DFT results

Q: What does PBEsol give for WMo3N8 [P-6m2, No. 187]?
A: The mean electronic relative permittivity is 14.74 and the long-wavelength refractive index (mean over directions) is 3.839.

Q: What does PBEsol give for Al2In3P5 [I-4m2, No. 119] (+1% biaxial strain in the (001) plane) (remark: doubtful)?
A: The mean electronic relative permittivity is 9.932 and the long-wavelength refractive index (mean over directions) is 3.151.

Q: What does LDA give for NbRhPb [F-43m] (remark: doubtful)?
A: The mean electronic relative permittivity is 25.85 and the long-wavelength refractive index (mean over directions) is 5.084.

Q: What does PBEsol give for WMo3O12 [P1, No. 1] (+1.5% biaxial strain in the (001) plane) (remark: doubtful)?
A: The mean electronic relative permittivity is 5.942 and the long-wavelength refractive index (mean over directions) is 2.438.

Q: What does SG4 give for Bi2S2BrI [Pmm2, No. 25]?
A: The mean electronic relative permittivity is 8.903 and the long-wavelength refractive index (mean over directions) is 2.984.

Task: estimate the r²SCAN result for Al5P2Sb3 [C2, No. 5].
Answer: mean electronic relative permittivity 9.361 and long-wavelength refractive index (mean over directions) 3.060

Task: estimate the LDA result for Mg5SSe4 [I4/mmm].
Answer: mean electronic relative permittivity 6.510, long-wavelength refractive index (mean over directions) 2.551 and birefringence (extraordinary less ordinary index) -0.005

Task: estimate the PBEsol result for ZrHfMg2N4 [P2/m, No. 10] (remark: doubtful).
Answer: mean electronic relative permittivity 8.548 and long-wavelength refractive index (mean over directions) 2.924